Fe$_{2}$Pd$_{8}$Al in C2/m, no. 12, (001) surface plane, 17.4 Å thick film / r2SCAN meta-GGA / average DOS within approximately ±0.2 eV of the Fermi level: 0.569 states/eV per atom / DOS spin polarization near E$_{F}$: -44.46 % / largest local magnetic moment (spin contribution): 3.577 μ_B